## Fm3̄m Al(100)/Ima2 Ba₂In₂O₅(100)
r²SCAN+rVV10 results
smallest cross-interface atomic separation: 1.72 Å
dipole potential step across the interface: 1.01 eV